First-principles data

| formula | space group | system | theory | remark | result |
|---|---|---|---|---|---|
| gas-phase electron-impact dissociative ionization InH2(PH3) + e⁻ → H⁺ + InH(PH3) + 2e⁻ | - | - | r2SCAN-D4//ωB97X-D3(BJ) | not checked against measurements | minimum energy thermochemically required for the reaction at 0 K 15.31 eV |
| gaseous Ga(OEt)3⁻ | - | doublet, anion of: triethoxogallium | ωB97X-D3(BJ) | - | ZPE correction 5.694 eV |
| a-SiO2 surface, OH coverage 4.1 nm⁻² | - | reaction O-SiH(NMe2)2* + H2O → O-SiH(NMe2)(OH)* + HNMe2 (co-reactant's ligand exchange; following O-H* + SiH(NMe2)3 → O-SiH(NMe2)2* + HNMe2; the grafted Si is bonded to one O of the surface), surface supercell of 1.45 nm² | rev-vdW-DF2//r2SCAN+rVV10 | r2SCAN+rVV10 missed its lab check on barriers; a higher saddle may lie on the way; one patch of a glass that a learned potential made | activation energy from the adsorbed state 0.46 eV; apparent barrier referenced to separated reactants -0.03 eV; overall kinetic barrier for reaction and desorption (largest cumulative climb between any state and a later one) 0.46 eV |
| monoclinic hafnium oxide | P21/c, monoclinic | magnesium dopant on a hafnium site, total magnetic moment 1 μB for q = +1 and 0 μB for q = 0 | HISS | the same atoms are lower as another defect; the host also self-traps holes; such values missed their lab check | vertical absorption energy for exciting a valence band electron to the defect at charge +1 2.84 eV |
| aqueous conversion of [Mn(NH3)4(H2O)2]²⁺ (octahedral, sextet) to [Mn(NH3)4]²⁺ (tetrahedral, sextet) | - | stoichiometry completed with H₂O(l) | r2SCAN-D4/SMD//B3LYP-D4 with no outer waters | not checked against measurements | standard free energy change ΔG° at 25 °C 13.8 kJ/mol |
| ionizing electron–FeF2(CO) collision in the gas phase that yields the FeF2 cation, a neutral CO fragment and 2 free electrons | - | - | B2GP-PLYP-D3(BJ)//ωB97X-D3(BJ) | not checked against measurements | minimum energy thermochemically required for the reaction at 0 K 11.39 eV |
| 4H-silicon carbide | - | zirconium dopant on a silicon site, 4H phase, k-type Si position, uncharged, defect conc. 1E20/cm3, directional avg. | r2SCAN + T-matrix and Boltzmann transport | this method missed its lab check | lattice thermal conductivity κL at 300 K in the mass-only approximation for defect scattering 198 W/(m K); κ_lat at 300 K with the defect modeled as a pure force-constant perturbation 232 W/(m K) |
| bare NiAl (110) substrate | - | Mo atom (in C5MoO5; bonded to 5 C, and to 2 Ni and 2 Al of the surface) of reacted Mo(CO)6 (split into C5MoO5 (on Al and Ni) and CO (on Ni)), adsorbate coverage of 1.08 per nm² | r2SCAN ΔSCF on r2SCAN+rVV10 geometries | its lab check passed, but had no case like this; its calibration, in a metal, may not carry over; other products may be lower; less sure for a transition metal in a compound | Mo 3d5/2 binding energy (referenced to the Fermi level, calibrated to one measured line) 228.25 eV |
| Mo(acac)2(ad) → Mo(acac)(ad) + acac(ad) on the (110) face of molybdenum | - | acac: acetylacetonate | harmonic transition-state theory on RPBE//rev-vdW-DF2 | only an estimate, as no saddle converged | log₁₀ of the forward rate constant kf (s⁻¹) at 200 °C -2.6; log₁₀ of the forward rate constant kf (s⁻¹) at 300 °C 0.2; log₁₀ of the forward rate constant kf (s⁻¹) at 400 °C 2.2; common logarithm of the rate constant of the back reaction in s⁻¹ per site, at 300 °C and unit coverages -2.7 |
| Co (cobalt) | Fm-3m, cubic | carbon at an interstitial site, FM, p_CH4 = p_H2 = 1 bar, compound phases excluded | r2SCAN on rescaled RPBE geometries | the same calculation in RPBE missed its lab check on heats of solution; this functional tends to overestimate metals' moments | log₁₀ ceq (dissolved C atoms per host atom, T = 100 °C) -28.9; log₁₀ ceq (dissolved C atoms per host atom, T = 400 °C) -13.7; log₁₀ ceq (dissolved C atoms per host atom, T = 800 °C) -6.4 |
| the aqueous cleavage of the Si-H bond of SiH(SiH3)2-H (a cluster model of silicon) by F⁻ with NH4⁺ | - | 3 further explicit waters, etchant at 1 mol/L, its parts already together, associative path | LC-ωPBE-D3(BJ)/SMD//B3LYP-D4 | this method missed its lab check | Gibbs free energy of association of the separated reactants into the reactant complex at 25 °C 26.4 kJ/mol; first transition-state free energy referenced to the reactants at infinite separation (silicon–fluorine bond formation, 25 °C) 73.5 kJ/mol; Gibbs free energy of the intermediate (adduct) relative to the separated reactants at 25 °C 67.2 kJ/mol; ΔG‡ of TS2 (Si–H scission with H transfer, 25 °C) measured from the separated reactants 106.0 kJ/mol; product-complex free energy at 25 °C, referenced to the free reactants 1.6 kJ/mol |
| diamond cubic silicon | Fd-3m, cubic | nitrogen at an interstitial site, charge 0, spin 1/2, about Cs symmetry, nucleus: Si with 4 Si at 2.33 to 2.36 Å, 3.72 Å from the atom with the most spin, mean of 2 alike | DD-PBE0 on HSE06 geometries | - | net unpaired spin inside the atomic Voronoi polyhedron 0.030 electrons |
| gas-phase ion-pair formation e⁻ + i-C3F7I → CF3CICF3⁺ + F⁻ + e⁻ | - | parent molecule: heptafluoro-2-iodopropane | r2SCAN-D4//ωB97X-D3(BJ) | not checked against measurements | minimum energy thermochemically required for the reaction at 0 K 10.27 eV |
| RP-type layered perovskite Ca3Zr2O7 | - | (001) film at +2% biaxial strain, space group Cmc21, the ideal Ruddlesden-Popper cell's axes a ≤ b | GGA-PBEsol | the same calculation in r2SCAN+rVV10 missed its lab check; the cell is polar, so this may be a frozen ferroelectric's response; r2SCAN+rVV10 missed a lab check of how strain shifts anatase's soft mode | ω_soft (E ∥ a) 119 1/cm; b-axis soft-mode frequency 119 1/cm; soft-mode frequency (E ∥ c) 85 1/cm; proportion of the ionic dielectric response along a arising from the soft phonon 0.12; soft-mode fraction of the ionic dielectric constant along b 0.12; soft-mode fraction of the ionic dielectric constant along c 0.19 |
| reaction Al(CH3CH(CH2)CH3)2* + Ti(N(CH3)2)2Cl2* → Al(CH3CH(CH2)CH3)2Cl* + Ti(N(CH3)2)2Cl* on Al-terminated γ-TiAl(110) | - | - | optB88-vdW//rev-vdW-DF2 | this method puts whole depositions too far uphill | ΔEr (each adsorbed species calculated separately) 0.09 eV |
| oxidation of the Si–H bond in SiH2F-H by peracetic acid in aqueous solution | - | stepwise oxidation mechanism, 3 additional explicit waters, etchant concentration 1 mol/L | ωB97M-V/SMD//B3LYP-D4 | this method missed its lab check | gas-phase electronic component of the free-energy barrier at 25 °C 81.6 kJ/mol; continuum solvation term of the activation Gibbs energy ΔG‡ at 25 °C -37.4 kJ/mol; zero-point energy contribution to the Gibbs free energy of activation at 25 °C 0.3 kJ/mol; ΔH‡_thermal (25 °C, excl. ZPE) -0.7 kJ/mol; entropic contribution (−TΔS‡) to the Gibbs free energy of activation at 25 °C 45.0 kJ/mol |
| VC (vanadium carbide) | Fm-3m, cubic | hydrogen diffusing interstitially | r²SCAN | not checked against measurements; run without spin, though r2SCAN would give the crystal moments | classical energy barrier to three-dimensional migration (no ZPE) 0.39 eV; ZPE-corrected migration barrier for 3D diffusion 0.28 eV |
| lutetium–bismuth neutral-atom pair in isolation | - | lowest-energy state found, with respect to the isolated atoms | scalar-relativistic ωB97M-V | not checked against measurements | interatomic potential energy U(r) at r = 0.45 Å 7795.1 eV; interatomic potential energy U(r) at r = 0.5 Å 5451.3 eV; interatomic potential energy U(r) at r = 0.6 Å 2795.9 eV; interatomic potential energy U(r) at r = 0.7 Å 1551.3 eV; interatomic potential energy U(r) at r = 0.8 Å 901.3 eV; interatomic potential energy U(r) at r = 0.9 Å 544.1 eV |
| bixbyite indium oxide | - | hydrogen at an interstitial site complexed with a zinc dopant on an indium site, charge 0, C1 symmetry, atom: the defect's H, with 1 O as neighbours | r²SCAN | - | H···A distance (A = nearest acceptor faced by O–H, here O) 1.63 Å; D···A distance (O–H···O, nearest acceptor faced by the bond) 2.61 Å; ∠O–H···O (nearest acceptor faced by O–H) 164 ° |
| transition state of the gas-phase reaction Hf(CH3)2Cp2 + SiF(OH)(OSiH3)2 → Hf(OSiF(OSiH3)2)(CH3)2Cp + CpH | - | singlet path; second reactant: a molecular model of a silanol beside a fluoride; surface modeled: silica | ωB97X-D3(BJ) | - | interatomic distance R(Hf-C) of the cleaving bond 2.60 Å; Mayer bond order (MBO) of the Hf–C bond being broken 0.72; interatomic distance R(H-O) of the cleaving bond 1.24 Å; Mayer bond order (MBO) of the H–O bond being broken 0.35; Hf-O distance (forming bond) 2.15 Å; Mayer bond order of the incipient Hf···O bond 0.48 |
| reaction Ru(tmm)(CO)3(g) + 2 O3(g) → Ru(s) + 2 CO2(g) + 5 CO(g) + 3 H2(g) | - | tmm: trimethylenemethane | ωB97M-V with measured sublimation enthalpies | this method missed its lab check | enthalpy of reaction at 298 K -13.78 eV |
| D022 VNi3 | - | single-crystalline, (110) top surface, in-plane current with I ⟂ [1-11], specularity parameter p = 0 at all surfaces | r2SCAN + a Boltzmann size-effect model | not checked against measurements; its bulk resistivity comes from a calculation that missed its lab check | 295 K resistivity of a 5 nm-thick film 26.7 uOhm cm; 295 K resistivity of a 10 nm-thick film 20.2 uOhm cm; 295 K resistivity of a 20 nm-thick film 16.6 uOhm cm |
| elementary step CHCHCHC* + * → CHCHC* + CH* on Ir(111) | - | - | rev-vdW-DF2 | not checked against measurements | ΔEr (each adsorbed species calculated separately) -0.22 eV |
| Ni2B (dinickel boride) | I4/mcm, tetragonal | single-crystalline, (111) top surface, I ∥ [10-1], specularity parameter p = 0 at all surfaces | r2SCAN + a Boltzmann size-effect model | not checked against measurements; its bulk resistivity comes from a calculation that missed its lab check | ρ(295 K) of a square wire, w = h = 5 nm 23.3 uOhm cm; ρ(295 K) of a square wire, w = h = 10 nm 15.7 uOhm cm; ρ(295 K) of a square wire, w = h = 20 nm 11.7 uOhm cm |